First-principles data

PET-MAD-S 1.6 (machine-learned potential) run on CaH2 (space group P42/mnm) finished: modulus of rigidity (Hill average) = 21.55 GPa, Young's modulus (Voigt–Reuss–Hill average) = 53.65 GPa, elastic stiffness coefficient c11 = 42.29 GPa, elastic stiffness coefficient c12 = 30.50 GPa, elastic stiffness coefficient c13 = 20.68 GPa, elastic stiffness coefficient c33 = 98.97 GPa
PBE run on cubic potassium hexabromorhenate (remark: not the ground state) finished: modulus of rigidity (Hill average) = 5.11 GPa, Young's modulus (Voigt–Reuss–Hill average) = 13.24 GPa, elastic stiffness coefficient c11 = 15.99 GPa, elastic stiffness coefficient c12 = 8.19 GPa, elastic stiffness coefficient c44 = 6.12 GPa, maximum site-projected spin moment = 2.350 μB
MACE-MPA-0 (machine-learned potential) run on cubic NaBaTiBiO6 (space group F-43m) finished: modulus of rigidity (Hill average) = 74.21 GPa, Young's modulus (Voigt–Reuss–Hill average) = 186.3 GPa, elastic stiffness coefficient c11 = 247.8 GPa, elastic stiffness coefficient c12 = 66.15 GPa, elastic stiffness coefficient c44 = 64.82 GPa
PET-OMat-S (machine-learned potential) run on hexagonal BaMoS3 (space group P63/mmc) finished: modulus of rigidity (Hill average) = 16.83 GPa, Young's modulus (Voigt–Reuss–Hill average) = 45.29 GPa, elastic stiffness coefficient c11 = 73.30 GPa, elastic stiffness coefficient c12 = 34.79 GPa, elastic stiffness coefficient c13 = 26.34 GPa, elastic stiffness coefficient c33 = 126.1 GPa